{"formula": "clean (110) facet of Mo", "case": "reaction Ru(dmbd)(CO)3 → Ru(CO)3* + dmbd* (Ru(dmbd)(CO)3 = tricarbonyl(2,3-dimethylbutadiene)ruthenium), cell footprint 1.12 nm²", "xc": "r²SCAN+rVV10", "remark": "not checked against measurements", "reaction energy (from the separated reactants to the adsorbed products, with the surface annealed) [eV]": -6.16}
{"formula": "the gas-phase reaction Os(PF3)5 → Os(PF3)4 + PF3", "xc": "a collision-limit estimate on r²SCAN-D4//PBE0-D3(BJ)", "remark": "not checked against measurements", "log10 of an upper bound on the high-pressure rate constant in s⁻¹ (200 °C)": -4.3, "log10 of an upper bound on the high-pressure rate constant in s⁻¹ (300 °C)": -0.1, "log10 of an upper bound on the high-pressure rate constant in s⁻¹ (400 °C)": 2.8}